- Zr2Pd (space group I4/mcm), (211) surface: r2SCAN+rVV10 workfunction 4.04 eV
- A15 Ti3Au(111): r2SCAN meta-GGA workfunction 3.55 eV
- Ti2TcOs(221) (space group No. 225): r2SCAN+rVV10 workfunction 4.09 eV
- Zr2AuBe2(211) (space group No. 127): r2SCAN meta-GGA workfunction 3.86 eV
- NaTl3Se4(10-1) (space group No. 13): r2SCAN+rVV10 workfunction 4.68 eV
- Re2Fe3Al4(010) (space group No. 12): r2SCAN meta-GGA workfunction 4.54 eV
- L12 ScPt3(111): r2SCAN+rVV10 workfunction 4.93 eV
- CaNiGa4(112) (space group No. 63), spin polarization neglected: r2SCAN meta-GGA workfunction 3.99 eV